Computed values

r2SCAN meta-GGA gives a Mg_Ni center in orthorhombic Ni₂Si (nickel silicide) [Pnma, No. 62] (most favorable crystallographically distinct site, rich conditions limited only by the pure elements or spontaneous vacancies, no other intermetallics or compounds included) (remark: not checked against measurements) a Mg impurity formation energy in the Ni-rich limit, referenced to bulk Mg of 1.21 eV and a Mg impurity formation energy in the Si-rich limit, referenced to bulk Mg of 0.42 eV.

PW6B95-D3(BJ)//ωB97X-D3(BJ) gives gas-phase protolytic ligand exchange between SnCl₄ and HN(CH₃)₂ forming Sn(N(CH₃)₂)Cl₃ and HCl an enthalpy change of the reaction at 298 K of 65.2 kJ/mol.